Cu4In2Al2S6TeSe (P1) | PBE0 (remark: doubtful: it includes the strain energy of another functional's geometry) | energy of mixing from Cu2InAlS3Se and Cu2InAlS3Te in the P1 structure 3.008 meV/atom